Simulation summary

indium(III) chloride (InCl3) [#12] by r²SCAN+D4 -> average volume per atom 26.9 Å³ per atom
InAl3P4 [#156], sheared by +6.75% between the [0001] and [1-100] axes by PET-MAD-S 1.6 (machine-learned potential) -> ΔE vs. the undeformed cell 10.93 meV/atom, shearing stress (τ) 2.369 GPa
MnWF6 [R-3] by PET-OMat-S (machine-learned potential) -> Voigt–Reuss–Hill shear modulus 13.26 GPa, polycrystalline Young's modulus (Hill) 29.67 GPa, elastic constant C11 27.71 GPa, elastic constant C12 -5.60 GPa, elastic constant C13 12.16 GPa, elastic constant C33 41.72 GPa
CdAg5 [#216] by r2SCAN -> heat of formation 0.11 eV atom⁻¹
CdZn4S2Te3 [#160] by rVV10+U -> hole effective mass (harmonic mean over directions) 0.195 m_0
AlVO4 [F-43m] by SCAN (remark: doubtful) -> hole effective mass (harmonic mean over directions) 1.781 m_0
SrBe2PAs [I4mm] by PBEsol -> elastic constant C13 36.72 GPa, elastic constant C33 121.5 GPa, elastic constant C44 24.22 GPa, νH 0.278, polycrystalline longitudinal elastic wave velocity vl 5.413 km s⁻¹, transverse sound velocity vt of the polycrystalline aggregate 3.002 km s⁻¹
Ga3C [#166] by PBEsol -> computed band-gap energy 0.00 eV
CaGaN [P4/nmm] by r2SCAN -> B0 84 GPa
IrB3 [P-6m2] by r2SCAN -> in-plane ρλ product 11.40 10⁻¹⁶ Ω m², product of resistivity and electron mean free path along the c direction 3.859 10⁻¹⁶ Ω m²
Zr3Pt4P4 [#121] by BLYP -> computed direct gap Eg,dir 0.702 eV
Ag3HF2 [#164] by LDA (remark: without LO-TO splitting) -> highest-frequency Γ mode without LO–TO splitting 490 cm⁻¹